Calculated properties

Q: What does r2SCAN meta-GGA give for C on As's site with added H near the interface of Al2O3 on As-terminated In0.5Ga0.5As(001) (3.8 Å into the In0.5Ga0.5As from interface 1, the upper As-terminated (001) face of In0.5Ga0.5As against Al2O3) (remark: one site in one model; not checked against measurements)?
A: The Eb (>0 bound) vs. interstitial H at 9.1 Å in In₀.₅Ga₀.₅As, EF = E_VBM(In₀.₅Ga₀.₅As) is 1.64 eV, the energy to release H into an interstitial site 9.1 Å into In₀.₅Ga₀.₅As, Fermi level mid-gap in In₀.₅Ga₀.₅As is 1.64 eV and the Eb (positive = bound) vs. H_i at 9.1 Å depth in In₀.₅Ga₀.₅As, EF = E_CBM of In₀.₅Ga₀.₅As is 1.64 eV.